## L12 Ni3Co (Pm-3m), +1.6% biaxial strain in the (001) plane
MEAM (force field) results
remark: without LO-TO splitting
maximum zone-center phonon frequency (no LO-TO splitting): 314 cm-1